Hf (P63/mmc, No. 194), Ag substituting for Hf at the I2 intrinsic stacking fault on (0001)
functional: DFT-r2SCAN
remark: this method missed its lab check
change in fault energy per 1% of sites, estimated for a dilute random solid solution: -18.0 mJ/m²